DFT results

At the r2SCAN+D3(BJ) level, a neutral C vacancy (site 2 of 2) in Hf8C3N3S2 (P-3m1) (48-atom cell, from the pure elements) shows a defect formation energy of 2.47 eV.